Calculated properties

Si: the Si(001) surface with 1 Al and 2 O added, structure 913dd7 by PBEsol -> energy from the start -0.09 eV